First-principles data

crystal, space group, functional, Hill-averaged Poisson ratio, longitudinal sound velocity vl (polycrystalline) [km s⁻¹], shear sound speed (polycrystalline) [km s⁻¹], θD from the mean sound velocity [K]
AlIr2Sc, Fm-3m, optB86b-vdW, 0.272, 5.291, 2.961, 398.1
CuNi3O, Pm-3m, WC, 0.368, 5.974, 2.731, 421.2